r²SCAN+rVV10 run on cubic ZnS(110) deposited on tetragonal BaAu2O4(112) finished: minimum distance across the interface d_min = 1.64 Å
HSE06 + SOC run on GaAs0.0625P0.6875Sb0.25/Al0.5Ga0.5As0.8125P0.1875 on In0.3125Al0.6875P(110) finished: barrier height for electrons going from GaAs0.0625P0.6875Sb0.25 to Al0.5Ga0.5As0.8125P0.1875 = -0.058 eV, barrier height for holes going from GaAs0.0625P0.6875Sb0.25 to Al0.5Ga0.5As0.8125P0.1875 = 0.438 eV, calculated band gap E_g of GaAs0.0625P0.6875Sb0.25 = 1.539 eV, calculated band gap E_g of Al0.5Ga0.5As0.8125P0.1875 = 1.919 eV
HSE06 + SOC run on junction between GaAs and Al0.125Ga0.875As0.875Sb0.125, pseudomorphic on GaAs(001) finished: barrier height for electrons going from GaAs to Al0.125Ga0.875As0.875Sb0.125 = 0.097 eV, barrier height for holes going from GaAs to Al0.125Ga0.875As0.875Sb0.125 = -0.149 eV, calculated band gap E_g of GaAs = 1.304 eV, calculated band gap E_g of Al0.125Ga0.875As0.875Sb0.125 = 1.252 eV
HSE06 run on ZrSi2(010)/Si(001) interface with C substituted for Si, 1.69·10¹⁴ at./cm² (remark: another sort of site lies lower; the contact is strongly strained; a lone dopant may differ; an idealized interface; the same calculation in r2SCAN failed its lab check) finished: energy of segregation from the silicon interior to the interface = -0.14 eV, segregation energy from bulk ZrSi2 = -1.51 eV, E(impurity in ZrSi2) − E(impurity in Si) = 1.37 eV
r²SCAN with hybrid band edges run on a-Nb2O5/4H-SiC stack (remark: a learned potential made the glass; this method failed a lab check: barrier for electrons) finished: conduction-edge offset (Nb2O5 relative to 4H-SiC) = -0.182 eV
r2SCAN run on CdIr deposited on a-HfO2 (remark: a learned potential made the glass; this method failed a lab check: effective work function on HfO₂) finished: gate electrode EWF = 3.887 eV
r²SCAN with hybrid band edges run on a-Ga0.6Y0.4O1.5/GaN stack (remark: a learned potential made the glass; this method failed a lab check: barrier for electrons) finished: conduction-edge offset (Ga0.6Y0.4O1.5 relative to GaN) = 0.885 eV
r²SCAN+rVV10 run on I4/mmm Pt2Si(112) on P21/c LaVO4(010) (remark: this method failed a lab check: work of separation) finished: work of separation per unit area = 0.94 J/m²
r²SCAN+rVV10 run on orthorhombic ScAlN2(010) [wurtzite (10-10)] deposited on orthorhombic MgGeN2(100) finished: work of separation per unit area = 3.86 J/m², minimum distance across the interface d_min = 1.92 Å, interface dipole = -1.96 eV
HSE06 + SOC run on junction between Cd0.875Hg0.125S and Cd0.25Zn0.75S, pseudomorphic on GaAs(001) finished: barrier height for electrons going from Cd0.875Hg0.125S to Cd0.25Zn0.75S = 0.877 eV, barrier height for holes going from Cd0.875Hg0.125S to Cd0.25Zn0.75S = 0.066 eV, calculated band gap E_g of Cd0.875Hg0.125S = 1.784 eV, calculated band gap E_g of Cd0.25Zn0.75S = 2.727 eV
r²SCAN+rVV10 run on monoclinic BiO2(100) deposited on monoclinic Y2MoO6(100) finished: work of separation per unit area = 0.47 J/m², minimum distance across the interface d_min = 2.32 Å, interface dipole = -1.10 eV
r²SCAN with HSE06 band edges run on Lu/CdS(10-10) metal-semiconductor junction (remark: this method failed a lab check: a barrier's change between two contacts on one III–V crystal; this method failed a lab check: a barrier's change between two nitrides or other such compounds on Si or Ge) finished: n-SBH = -0.15 eV, p-SBH = 2.31 eV
r²SCAN+rVV10 with HSE06 band edges run on Fm-3m KBr(100) on Pnma SrGd2O4(001) (remark: 4f levels left out) finished: barrier height for holes going from KBr to SrGd2O4 = -0.81 eV, barrier height for electrons going from SrGd2O4 to KBr = -0.38 eV
r²SCAN+rVV10 run on Sb(0001) on top of ScN(001) (remark: this method failed its lab check) finished: interface separation energy = 0.45 J/m², work of adhesion (capped at twice the metal surface energy) = 0.45 J/m², θ_c = 60 deg
r²SCAN+rVV10 run on Fm-3m Rh2P(100) on P21/c Ba2Bi2O5(100) finished: minimum distance across the interface d_min = 2.03 Å, interface dipole = 1.39 eV
r²SCAN+rVV10 run on cubic CdS(110) deposited on tetragonal BaTiO3(100) finished: work of separation per unit area = 0.80 J/m², minimum distance across the interface d_min = 2.38 Å, interface dipole = 0.81 eV